Cu3Fe2Te2O12 (P1) by DFT (r2SCAN) → density 6.15 g/cc, formation energy ΔEcp relative to the most competing phases 89 meV/atom, E_coh 4.19 eV per atom
RbTl3S4 (P4/mcc) by hybrid DFT (HSE06) → theoretical electronic band gap 2.08 eV